At the r²SCAN level, LiCdPS3 (Cc) shows a formation energy of -0.73 eV per atom. According to r²SCAN, Na4WMo3O14 (P21, No. 4) has a formation energy of -2.20 eV per atom. At the r2SCAN+rVV10 level, BaSrHfZrO6 (P4mm, No. 99) shows a formation energy of -3.67 eV per atom. According to r²SCAN, Ni2CoO4 (Cmmm, No. 65) has a formation energy of -1.15 eV per atom. At the r²SCAN level, LiZnAs (Pnma, No. 62) shows a formation energy of -0.58 eV per atom. According to r²SCAN, CaMgPb4H2 (P4mm, No. 99) has a formation energy of -0.21 eV per atom. According to r²SCAN, AcC6 (P6/mmm) has a formation energy of -0.12 eV per atom. At the r²SCAN level, Li3(N3)Br2 (C2) shows a formation energy of -0.94 eV per atom. At the r²SCAN level, Ba2SrIn3 (P-3m1, No. 164) shows a formation energy of -0.52 eV per atom. At the r²SCAN level, CaLuO(BO3) (P21/m, No. 11) shows a formation energy of -3.30 eV per atom. At the r2SCAN+rVV10 level, PbMn2O6 (P-31m) shows a formation energy of -1.76 eV per atom. At the r²SCAN level, YSc2Zr2Si3 (Cmcm) shows a formation energy of -0.80 eV per atom. According to r²SCAN, Pd2CuH3 (R3m) has a formation energy of -0.02 eV per atom. According to HSE, PtBe2 (Fm-3m, No. 225) has a formation energy of -0.31 eV per atom. According to r²SCAN, BaCaRh2H6 (P4mm, No. 99) has a formation energy of -0.60 eV per atom. At the r2SCAN+rVV10 level, K2TlAs5S9 (P1, No. 1) shows a formation energy of -0.46 eV per atom. At the r²SCAN level, HfCu2Si2 (I4/mmm, No. 139) shows a formation energy of -0.40 eV per atom. At the r2SCAN+rVV10 level, RaPoO3 (P21/c, No. 14) shows a formation energy of -1.99 eV per atom. According to r²SCAN, AcSbSe (P4/nmm, No. 129) has a formation energy of -1.75 eV per atom. At the r²SCAN level, Rh6BiSbAs3 (P-6m2, No. 187) shows a formation energy of -0.42 eV per atom. At the r²SCAN level, CuNbS2 (Pnma, No. 62) shows a formation energy of -0.94 eV per atom. At the r²SCAN level, CsBrCl4 (P-1, No. 2) shows a formation energy of -0.88 eV per atom. According to r²SCAN, CaTiF6 (R-3) has a formation energy of -3.91 eV per atom. According to r2SCAN+rVV10, TaWO5(ClO2) (P-1) has a formation energy of -1.95 eV per atom.